Crystal & Symmetry & System & Theory & Remark & Result & observed \\
\hline
InAl2NP2 & Cm, monoclinic & - & r²SCAN & - & formation energy -0.62 eV atom⁻¹ & - \\
calcium tin antimonide CaSn2Sb & P4/mmm, tetragonal & - & LAK & - & DOS within ~0.2 eV of E_F 0.471 states/eV per atom & - \\
w-boron arsenide & - & -1.5% uniaxial strain along [0001] & mBJ & - & computed band-gap energy 1.61 eV & unstrained BAs (zincblende, F-43m): band gap = 1.82 eV \\
V-Fe compound VFe3 & Pm-3m, cubic & +1% uniaxial strain along [111] & r²SCAN & doubtful & volume 11.9 Å3/atom & - \\